First-principles data

formula	space group	functional	volume [Å³ per atom]
FeMnHf	Imma, no. 74	r²SCAN	14.6